Calculated properties

crystal  symmetry  method  remark  heat of formation [eV per atom]  experimental value
Cs2SrZnBi2  P-4m2  HSE06  -  -0.55  -
CaTiF6  Fm-3m  PET-MAD-S 1.6+D3(BJ) (machine-learned potential)  -  -3.93  -
CaRhGeSi₂  I4mm, no. 107  PBEsol  -  -0.66  -
SbCl₂Br  P1, no. 1  LDA  -  -0.95  -
Si₃As₄  Fd3̄m, no. 227  HSE06  doubtful: it includes the strain energy of another functional's geometry  0.15  -
Sn2AlTaO6  R-3  HSE06  -  -2.11  -
Nb₆InBi  Pm3̄, no. 200  MACE-MPA-0 (machine-learned potential)  -  -0.02  -
Mo3TiC2Sn2  P3m1  HSE06  doubtful: it includes the strain energy of another functional's geometry  -0.21  -
CuAgZnSiSTe₃  P1, no. 1  optB88-vdW  -  -0.19  -
FeB-type TiSi  Pnma  HSE06  -  -0.83  formation enthalpy -159 kJ/mol
Zr₂Sn  I4/mmm, no. 139  r²SCAN  -  -0.47  -
SrPbHg2O2S2  P3m1  LDA  doubtful: it includes the strain energy of another functional's geometry  -1.14  -
MgSc₂Ir  Fm3̄m, no. 225  optB88-vdW  -  -0.56  -
Cu₂Ga₂TeS₃  C2, no. 5  HSE06  -  -0.62  -
AgZn2Al  Pmmn  r²SCAN  -  0.00  -
Fe₂Al₃  P3̄m1, no. 164  PBEsol  not the ground state  -0.23  -
BaSrSnO₄  Cmcm, no. 63  HSE06  -  -2.40  -
ScPdGa  Cmcm  SCAN  doubtful: it includes the strain energy of another functional's geometry  -0.93  -
Ti₃NiPd₂Ge₃  Amm2, no. 38  PBEsol  -  -0.74  -
RbK₄AuP₂  R3̄m, no. 166  r²SCAN  -  -0.49  -
YPt₂Pd  P4/mmm, no. 123  PBEsol  -  -0.95  -
K₂CdGeSe₄  I4̄, no. 82  HSE06  -  -0.89  -
Sr₂Ca₂Mg₂P₂BiSb  Cm, no. 8  r²SCAN  -  -1.14  -
V2Co  I4/mcm  PET-OMat-S (machine-learned potential)  -  -0.10  -